Computed values

crystal	space group	system	functional	remark	result
ordered BeZnS1.5Se0.5	P3m1, No. 156	-	PBE+D3	-	computed min. direct gap 2.029 eV
PbCdS2	P-6m2, No. 187	-	LDA	-	mean atomic volume 28.3 A^3/atom
AgH2N	P42/ncm	-	PBE+D3(BJ)	without LO-TO splitting	highest phonon wavenumber at q = 0 (without LO–TO splitting) 3257 cm-1
CoVAsP	P3m1, No. 156	P = 1.5 GPa	PBEsol	-	mean atomic volume 13.1 A^3/atom
ordered Ta0.5Nb0.5As0.5P0.5	Imm2, No. 44	P = 2.5 GPa	LAK	-	electronic DOS in a window of about ±0.2 eV centered on the Fermi energy 0.147 states/eV per atom
ordered In0.5Ga0.5S	P63mc, No. 186	-	PBE+D3(BJ)	-	c13 11.21 GPa; c33 40.05 GPa; c44 10.01 GPa; ν_VRH 0.255
MnP-type NiGe	-	[010] axis strained uniaxially by +1%	LDA	-	electronic DOS in a window of about ±0.2 eV centered on the Fermi energy 0.268 states/eV per atom; strain energy 0.591 meV per atom; axial stress under uniaxial loading (tensile positive) 1.086 GPa
MgS	P63mc, No. 186	+2% (0001) biaxial strain, out-of-plane dimension fixed	LDA	-	average electron effective mass 0.24 m_0